Computed values

We ran transition-state theory on rev-vdW-DF2//r2SCAN+rVV10 on RuO4 adsorbed on a full inhibitor layer of methanesulfonic acid (bound by MeSO3H → CH3SO3* + ½ H2; 5.4 per nm²) on Cu (111), bare (1.48 nm² supercell) (remark: not checked against measurements; the adsorbed precursor has a lower state, perhaps behind a barrier; the adsorbed precursor is ionized, so this holds only at about one per cell; the inhibitors move aside, over an unknown barrier; the reference layer relaxed to a lower form; with estimated vibrations) and found that its Arrhenius desorption activation energy of the intact molecule at 250 °C is 0.48 eV, its log10 of the rate constant for non-dissociative desorption in s⁻¹ at 150 °C is 9.6, its log10 of the rate constant for non-dissociative desorption in s⁻¹ at 250 °C is 10.7 and its log10 of the rate constant for non-dissociative desorption in s⁻¹ at 350 °C is 11.5.
We ran r2SCAN+rVV10//rev-vdW-DF2 on the reaction SiH2Cl* → SiH2* + Cl* on Si-terminated Mo3Si(110) (remark: not checked against measurements) and found that its reaction energy E_rxn, non-interacting separate adsorbates is -0.10 eV.
When the gas-phase ion-pair formation e⁻ + GaH3(PMe3) → GaH3⁻ + PMe3⁺ + e⁻ is calculated with B2GP-PLYP-D3(BJ)//ωB97X-D3(BJ) (remark: not checked against measurements), the 0 K thermochemical limit for the reaction is 8.53 eV.
We ran LAK on r2SCAN geometries on an O atom (bonded to 2 In and 2 Ga; 2.67 Å from the defect) at interstitial H (charge -1; as H on metal; nearest metals In at 1.7 Å, Ga at 2.3 Å, In at 3.0 Å, Ga at 3.2 Å and Ga at 3.2 Å) in amorphous InGaO_x (In/Ga = 3/1) (remark: such values missed their lab check; a learned potential made the glass; the structure isn't a minimum in HSE06; usually not the lowest form at this charge; includes a lasting rearrangement of the glass) and found that its oxygen-17 quadrupolar coupling C_Q is -2.65 MHz.
When the dissociative ionization channel e⁻ + Pt(O₂CH) → O₂CH⁺ + Pt + 2e⁻ (gas phase, rearranged cation) is calculated with PBE0-D3(BJ)//ωB97X-D3(BJ) (remark: not checked against measurements; a ground state's spin is unsure), the 0 K thermochemical limit for the reaction is 10.57 eV.
When the post-reaction complex of the ligand exchange AlCl₃ + Al(C₂H₅)₃ → Al(C₂H₅)Cl₂ + Al(C₂H₅)₂Cl in the gas phase (spin singlet) is calculated with r2SCAN-D4//ωB97X-D3(BJ) (remark: not checked against measurements), the ΔH(298 K) relative to separated reactants is -166.9 kJ/mol.
When an In atom (with a share of the trapped electrons; neighbours O at 2.14, 2.15, 2.29 and 2.31 Å; nearest metal In at 2.80 Å; 5.02 Å from the defect) at interstitial H (charge -1; as a hydroxyl; nearest metals Ga at 2.4 Å, In at 2.6 Å, Zn at 2.9 Å, Ga at 3.1 Å and Ga at 3.3 Å) in non-crystalline In–Ga–Zn oxide with [In]:[Ga]:[Zn] = 1:1:2 is calculated with r2SCAN (remark: such values missed their lab check, which had only other elements; a learned potential made the glass; metals trap two of the electrons, and in HSE06 such forms are almost never as stable as charge +1; includes a lasting rearrangement of the glass), the ¹¹⁵In quadrupolar coupling constant C_Q is 322 MHz and the electric field gradient asymmetry parameter is 0.28.
We ran LDA on P21/c ZrO₂ with 6.25% Y on the cation sublattice, 1.56% compensating vacancies on the O sublattice and sequential dopant filling of adjacent (010) cation planes (indexed in the polar cell) (Zr₃₀Y₂O₆₃ cell at its equilibrium lattice parameters) (remark: not checked against measurements) and found that its energy relative to the polar orthorhombic Pca2_1 phase is -32.3 meV per formula unit.
When a surface O atom (bonded to 3 Mo, and to W of the adsorbate; 0.1 Å above the adsorbate-free surface's top heavy atom) beside reacted W(CO)6 (split into C5O5W (on Mo and O) and CO (on Mo)) on Mo(110) with half a monolayer of O adsorbed at three-fold hollows in a (2×1) pattern (coverage 0.89 × 10¹⁴ cm⁻²) is calculated with RPBE ΔSCF on r2SCAN+rVV10 geometries (remark: its lab check passed, but had no case like this; other products may be lower), the binding energy Eb of the oxygen 1s level with respect to the Fermi energy after calibration to one experimental line is 530.82 eV.
We ran r2SCAN-D4//ωB97X-D3(BJ) on the splitting of a free GaHI molecule into neutral GaH and I fragments (remark: not checked against measurements) and found that its bond strength (BDE, 0 K) is 1.99 eV.
We ran ωB97M-V//ωB97X-D3(BJ) on the gas-phase ion-pair formation e⁻ + InMe3(OH2) → InMe3⁻ + H2O⁺ + e⁻ (remark: not checked against measurements) and found that its 0 K thermochemical limit for the reaction is 12.67 eV.
We ran RPBE//rev-vdW-DF2 on CH₃C* → CH₃* + C* on Si-terminated PtSi(011) (b < a < c setting) (remark: not checked against measurements; the surface itself rearranges) and found that its reaction energy E_rxn, non-interacting separate adsorbates is 0.25 eV.
When a freestanding ZrO₂ membrane with (1̄11) faces and 6 cation layers, derived from the monoclinic P21/c polymorph (2 Zr of the second cation layer replaced by Y, with 1 O vacancy, per 44 Å² cell, no adsorbates) is calculated with r2SCAN on r2SCAN+rVV10 geometries (remark: the same calculation in r2SCAN+rVV10 missed its lab check), the yttrium segregation energy with respect to the slab center (negative values favor segregation) is -0.250 eV per Y.
We ran r2SCAN-D4//ωB97X-D3(BJ) on gaseous CF3OO (name: trifluoromethylperoxyl radical) (remark: not checked against measurements) and found that its vertical IP is 11.79 eV, its adiabatic IP (cation fragments into a weakly bound complex) is 10.25 eV, its vertical electron affinity is 1.37 eV and its vertical detachment energy of the anion is 2.85 eV.
When the gas-phase dissociation RhMe(CO) → RhMe + CO is calculated with r2SCAN-D4//ωB97X-D3(BJ) (remark: not checked against measurements; a ground state's spin is unsure), the bond strength (BDE, 0 K) is 2.46 eV.
We ran ωB97M-V/SMD//B3LYP-D4 on the first transition state for cleavage of the Si-N bond in the silicon nitride cluster model Si(NHSiH₃)(NH₂)₂-NHSiH₃ by aqueous HF₂⁻ (3 further explicit waters, etchant at 1 mol/L, associative path; at this point: Si-F forms) and found that its WBI of the Si–N bond to the leaving group is 0.80, its net atomic charge of the silicon centre from intrinsic atomic orbitals is 1.75 e, its partial charge on the leaving nitrogen from intrinsic atomic orbital analysis is -1.18 e and its Si-F Wiberg bond order (forming bond) is 0.13.
We ran r2SCAN on r2SCAN+rVV10 geometries on a freestanding HfO₂ membrane with (111) faces and 2 cation layers, derived from the monoclinic P21/c polymorph (4 H₂O adsorbed on each surface per 49 Å² cell) (remark: not checked against measurements; sensitive to the arrangement of H) and found that its magnitude of the vacuum potential step across the slab is 0.01 eV.
When Fe in place of Ti paired with a vacancy of O at the 180° domain wall on (100) in tetragonal PbTiO3 (with a and b clamped to SrTiO3, charge +1, defect at (0.5, 0.5, 0.5) and (0.5, 0.5, 0) of the non-polar parent's cell, one defect per 65 Å² of wall, wall moving held flat) is calculated with LDA on r2SCAN+rVV10 geometries (remark: not checked against measurements; the defect partly reverses its neighbours; uncorrected for its images' field, which can attract the wall; may not be converged with the cell's length), the energy barrier for the domain wall to step through the defect in the easier direction is 0.228 eV, the migration barrier for the domain-wall step through the defect, harder direction is 0.232 eV, the ΔE_barrier for the DW to pass the defect, overall, easier direction is 0.560 eV and the overall energy barrier for the domain wall to pass the defect, harder direction is 0.654 eV.
When one Pd atom on unsupported monolayer h-BN with one missing B atom (transition state for permeation through the layer) is calculated with r2SCAN+rVV10, the atom-to-midplane distance of the sheet is 0.00 Å, the Pd Bader charge is 0.79 e, the Hirshfeld spin population of Pd, N↑ − N↓ is 0.38 Bohr magnetons, the M_tot is 1 Bohr magnetons, the d_min(Pd–N) is 1.85 Å and the d_min(Pd–B) is 2.40 Å.
We ran a collision-limit estimate on ωB97M(2)//PBE0-D3(BJ) on the gas-phase reaction Sn(NH2)2 → Sn(NH2) + NH2 (remark: not checked against measurements) and found that its log₁₀ of the upper-bound high-pressure-limit rate coefficient in s⁻¹ at 200 °C is -18.0, its log₁₀ of the upper-bound high-pressure-limit rate coefficient in s⁻¹ at 300 °C is -11.9 and its log₁₀ of the upper-bound high-pressure-limit rate coefficient in s⁻¹ at 400 °C is -7.6.
We ran PBE0-D3(BJ)/SMD//B3LYP-D4 with 12 explicit outer waters on the proton dissociation step [Rh(OH)(H₂O)₅]^2+ <=> [Rh(OH)₂(H₂O)₄]^+ + H^+ in water (remark: the same calculation in ωB97M-V/SMD missed its lab check; the method's mean absolute error on like measurements is 2.2 log units) and found that its pK_a at 25 °C is 3.4.
When TiO₂ in the anatase structure with Ti-site substitution of 1 C per 8 f.u. (fully relaxed, space group P1) is calculated with PBEsol (remark: not checked against measurements), the lowest optical phonon frequency at q = 0 (24-atom cell, no non-analytic correction) is 56 cm-1 and the highest optic-mode wavenumber at the Brillouin-zone centre (cell of 24 atoms, LO–TO splitting omitted) is 1517 cm-1.
We ran r2SCAN+rVV10//rev-vdW-DF2 on solid C22H49N3Si3 (SMILES C[Si](C)(C)N(C(=NC1CCCCC1)N([Si](C)(C)C)[Si](C)(C)C)C1CCCCC1) (molecular crystal, space group P-1, 2 formula units per primitive cell) (remark: the same calculation in rev-vdW-DF2 missed its lab check on differences between like compounds) and found that its static-lattice sublimation energy is 140.8 kJ/mol and its sublimation enthalpy ΔH_sub at 298 K is 138.2 kJ/mol.
We ran optB88-vdW//rev-vdW-DF2 on the reaction cyclo[CH2CH2CH2CH2CH2]* → cyclo[CH2CH2CH2CH2CH]* + H* on Si-terminated NiSi2(111) (remark: not checked against measurements) and found that its reaction energy E_rxn, non-interacting separate adsorbates is -0.42 eV.
When B on Si's site next to B on Si's site in α-quartz SiO2 in P3221 (charge -1, spin 1/2, about C1 symmetry, nucleus: B with 4 O at 1.43 to 1.59 Å, part of the defect, 1.59 Å from the atom with the most spin) is calculated with HSE06 (remark: in a test radical the isotropic part was over 25% off the all-electron value), the smallest-magnitude principal value of the ¹¹B hyperfine tensor is -9.27 MHz, the intermediate-magnitude principal value of the ¹¹B hyperfine tensor is -18.2 MHz, the largest-magnitude principal value of the ¹¹B hyperfine tensor is -19.9 MHz and the core-polarization contribution to the ¹¹B isotropic hyperfine coupling constant is 1.72 MHz.
When an As atom occupying an O lattice site in C-type scandium oxide is calculated with DD-RSH-CAM (remark: an unsure finite-size correction; a charge may not be stable; the host's gap may be too wide; this method missed its lab check), the (4+/5+) thermodynamic transition level above the valence band edge is 2.76 eV and the (4+/5+) thermodynamic transition level below the conduction band edge is 4.51 eV.
We ran PBEsol ΔSCF on r2SCAN+rVV10 geometries on a surface Ir atom (bonded to O and 9 Ir, and to W of the adsorbate; 1.1 Å below the adsorbate-free surface's top heavy atom; one of 2 alike) beside reacted W(CO)6 (split into C4O4W (on Ir and O) and 2 × CO (on Ir)) on Ir(111) with a quarter monolayer of O adsorbed at fcc hollows in a (2×2) pattern (coverage 0.98 × 10¹⁴ cm⁻²) (remark: its lab check passed, but had no case like this; other products may be lower) and found that its binding energy Eb of the iridium 4f7/2 level with respect to the Fermi energy after calibration to one experimental line is 60.72 eV and its Ir 4f7/2 binding energy shift relative to the substrate peak is -0.08 eV.
When the reaction O-H* + Hf(NEt2)4 → O-Hf(NEt2)3* + HNEt2 (first ligand exchange) on hydroxylated α-Al₂O₃(0001) surface (15.3 bridging OH nm⁻²) (1.37 nm² surface cell) is calculated with HSE06-D3(BJ)//r2SCAN+rVV10 (remark: not checked against measurements; other bonds change too), the reaction energy ΔE, separated reactants → separated products is -1.81 eV.
When the Fe + Au system (two neutral atoms in free space) (lowest-energy state found, with respect to the isolated atoms) is calculated with scalar-relativistic CCSD(T) (remark: not checked against measurements), the V(r = 1.4 Å) is 27.17 eV, the V(r = 1.5 Å) is 17.17 eV, the V(r = 1.6 Å) is 10.25 eV, the V(r = 1.8 Å) is 2.763 eV, the V(r = 2 Å) is -0.390 eV and the V(r = 2.2 Å) is -1.587 eV.
When interstitial H in amorphous In-Ga-Zn oxide (In:Ga:Zn = 3:1:1) (168-atom sample no. 8) is calculated with DD-PBE0 (remark: a learned potential made the glass; not checked against measurements), the thermodynamic transition level (+1/-1) below EC (most favorable site per charge state, only hydride configurations at q = -1) is -0.95 eV and the thermodynamic (+1/-1) level measured downwards from the conduction band minimum, with the site optimized separately for each charge state is -0.61 eV.
When a near-interface Ga dangling bond with three As back-bonds at HfO₂/GaAs(110) (1.0 Å into the GaAs from interface 2, the lower (110) face of GaAs against HfO2, total charge 0, reaction: Ga• + H2 → Ga-H + H) is calculated with HISS (remark: one path at one site in one model; the released atom ends up bonded, not free; not checked against measurements), the energy barrier from the initial state to the transition state is 0.72 eV, the reverse barrier is 0.89 eV and the energy of reaction (final minus initial state) is -0.17 eV.
We ran ωB97M-V with measured sublimation enthalpies and rev-vdW-DF2's formation energy of the solid on the reaction of MoO₂Cl₂(g) with 4 SiHCl₃(g) and 3 H₂(g) to give MoSi₂(s), 2 SiCl₃OH(g) and 8 HCl(g) (remark: this method missed its lab check) and found that its 298 K reaction enthalpy is 0.01 eV.